formula, space group, case, method, result
tetragonal Sr₂RuPbO₆, P4/mmm, -, SevenNet-l3i5 (machine-learned potential), Hill shear modulus 55.74 GPa; aggregate Young's modulus Y (VRH) 145.2 GPa; C11 248.0 GPa; C12 69.64 GPa; C13 62.59 GPa; C33 219.0 GPa
ScInSi2O7, C2, -, DFT-PBEsol, electron band mass 0.52 m₀
tetragonal SnSi₂, I4̄m2, "(001) biaxial strain, ε = -2.25%", DFT-PBEsol, energy relative to the unstrained structure 9.726 meV per atom; mean in-plane stress (negative in compression) -2.910 GPa
zinc-blende InP, F-43m, +1.2% shear strain between [110] and [001], GFN1-xTB (tight binding), energy relative to the unstrained structure 0.397 meV per atom; shear stress 0.399 GPa